BaCaSr2Cd4 (Pm) by SOGGA11 (remark: doubtful: it includes the strain energy of another functional's geometry) → energy of mixing from BaSrCd2 and CaSrCd2 in the R3m structure 9.821 meV/atom
BaCa3Sr4Cd8 (R3m) by SOGGA11 (remark: doubtful: it includes the strain energy of another functional's geometry) → energy of mixing from BaSrCd2 and CaSrCd2 in the R3m structure 2.442 meV/atom